Simulation summary

| compound | case | method | remark | ²H quadrupole coupling constant C_Q [MHz] | asymmetry parameter of the nuclear quadrupole interaction |
|---|---|---|---|---|---|
| amorphous-phase InGaZnO$_4$ | H atom (of a hydroxyl; nearest O at 0.985 and 1.75 Å; its O has In at 2.13 Å (which has 5 O), In at 2.17 Å (6 O)) at an O vacancy holding two H (charge 0; as one H on metal and a hydroxyl; the missing O was bonded to 3 In; nearest metals In at 2.0 Å, In at 2.1 Å, In at 2.3 Å, Zn at 3.0 Å and Zn at 3.2 Å) | LAK on r2SCAN geometries | such values missed their lab check, which had only other elements; a learned potential made the glass; it may ionize in a larger cell; includes a lasting rearrangement of the glass | 0.227 | 0.03 |